Calculations on InAsS (space group P2<sub>1</sub>/m) with PBEsol yield a minimum optical phonon frequency ω<sub>min</sub> at the Γ point (imaginary modes negative) of 25.33 cm⁻¹.
Calculations on In<sub>3</sub>BP<sub>3</sub>Sb (space group Amm2) with r2SCAN yield a minimum optical phonon frequency ω<sub>min</sub> at the Γ point (imaginary modes negative) of 54.65 cm⁻¹, a Tr(κ<sub>L</sub>)/3 at 300 K of 19.48 W m-1 K-1 and an average lattice thermal conductivity of the isotopically pure crystal at 300 K of 19.62 W m-1 K-1.
Calculations on AlPbTe<sub>3</sub> (space group P-31m) with LDA yield a minimum optical phonon frequency ω<sub>min</sub> at the Γ point (imaginary modes negative) of -35.02 cm⁻¹.
Calculations on ScAl<sub>2</sub>N<sub>3</sub> (space group I-4m2) (at 10 GPa) with r2SCAN yield a minimum optical phonon frequency ω<sub>min</sub> at the Γ point (imaginary modes negative) of 210.3 cm⁻¹, a Tr(κ<sub>L</sub>)/3 at 300 K of 103.7 W m-1 K-1, a phonon thermal conductivity κ<sub>ph</sub> in the plane normal to c at 300 K of 132.0 W m-1 K-1 and an average lattice thermal conductivity of the isotopically pure crystal at 300 K of 103.8 W m-1 K-1.
Calculations on In<sub>7</sub>N<sub>3</sub>Sb<sub>4</sub> (space group R3) (at 2 GPa) with r2SCAN yield a minimum optical phonon frequency ω<sub>min</sub> at the Γ point (imaginary modes negative) of 45.48 cm⁻¹.
With PET-MAD-S 1.6 (machine-learned potential), we obtain for Sb2Se3 (space group R-3c) a minimum optical phonon frequency ω<sub>min</sub> at the Γ point (imaginary modes negative) of -29.41 cm⁻¹.
Calculations on HgZnSn<sub>2</sub>Sb<sub>4</sub> (space group I-4) (at 4.5 GPa) with PBEsol yield a minimum optical phonon frequency ω<sub>min</sub> at the Γ point (imaginary modes negative) of 11.63 cm⁻¹.
Calculations on Rb<sub>2</sub>PoCl<sub>6</sub> (space group I4/m) with r2SCAN yield a minimum optical phonon frequency ω<sub>min</sub> at the Γ point (imaginary modes negative) of 26.94 cm⁻¹.